{"formula": "NaAlSi", "sg": "No. 129", "case": "cell and coordinates from the r²SCAN meta-GGA", "xc": "r²SCAN", "average Fermi velocity [×10⁵ m/s]": 4.60}
{"formula": "SrAg₅", "sg": "No. 191", "case": "cell and coordinates from the r²SCAN meta-GGA", "xc": "HSE06", "average Fermi velocity [×10⁵ m/s]": 11.5}